Crystal	Space group	Theory	Remark	Magnetic moment [μB per atom]
Ti3As4Se2S4	No. 164	DFT (r2SCAN)	-	0.00
ZrTa4B10	R-3m	DFT (r2SCAN)	-	0.00
Pb7Bi2Te10	No. 166	DFT (r2SCAN)	-	0.00
CoRh3P2	No. 115	DFT (r2SCAN)	-	0.00
LaRhSi3	I4mm	DFT (r2SCAN)	-	0.00
Ca26CuS27	I4/mmm	DFT (r2SCAN)	the magnetic order is undecided	0.02
ScAlO3 perovskite	Pnma	DFT (r2SCAN)	-	0.00
RbTa(AsO4)2	No. 147	DFT (r2SCAN)	-	0.00
Yb2Th3	No. 164	DFT (r2SCAN)	-	0.00
Ta3Nb2Sn2Te2	No. 8	DFT (PBE)	-	0.00
rock-salt LuTe	Fm-3m	DFT (PBE)	-	0.00
Sn2TeO7	No. 20	r²SCAN+rVV10	-	0.00